Computed values

r2SCAN meta-GGA predicts that the Ti5Ge3/CdS(0001) interface has an interfacial energy γ of -0.478 J/m^2.
r2SCAN meta-GGA predicts that the α-FeSi2/Si(100) interface has an interfacial energy γ of 1.25 J/m^2.
r2SCAN meta-GGA predicts that the interface between gold and ruthenium has an interface energy of 1.06 J/m^2 and a separation work per unit interface area of 2.66 J/m^2.
r2SCAN meta-GGA gives the Ta/ZnS(001) interface an interfacial energy γ of 0.124 J/m^2.